First-principles data

formula & symmetry & case & functional & surface energy per unit area [J/m^2] \\
\hline
RbInPo & Cmcm & (0 0 1) surface, 11.0 Å thick & DFT-PBEsol & 0.29 \\